DFT results

AlB3P4 (No. 215), uniaxial strain ∥ [111]: +1.5% by GFN1-xTB (tight binding) -> hole effective mass (harmonic mean over directions) 0.160 m_0, ΔE vs. the undeformed cell 2.117 meV/atom, uniaxial stress (tension positive) 3.128 GPa
Ag2Co3 (No. 166) by MACE-MPA-0 (machine-learned potential) -> B_0 126 GPa
WPI, two-dimensional (2D) nanosheet, biaxial in-plane strain ε = +1.5% by MACE-MPA-0 (machine-learned potential) -> ΔE vs. the undeformed cell 5.660 meV/atom, mean in-plane 2D stress (positive = tensile) 1.632 N/m
Hf3Ta (Pmm2) by MACE-MPA-0 (machine-learned potential) -> formation energy from the elements 0.11 eV atom⁻¹